We ran evGW0@r²SCAN on beta-magnesium silicide and found that its calculated E_g is 0.6 eV. Experiment gives Mg2Si (Fm-3m) a band gap of 0.77 eV (antifluorite, 0 K, indirect).
We ran DFT (PBEsol) on Co3Pt4Ni (space group I4/mmm) and found that its calculated E_g is 0.0 eV.
We ran DFT (PBEsol) on a (110) film of Ti2CO (about 8 Å thick, with Ni for the outermost Ti) and found that its calculated E_g is 0.0 eV.
When a Rh2Pt(100) slab (space group I4/mmm) (6.8 Å film) is calculated with HSE06 hybrid DFT, the calculated E_g is 0.0 eV.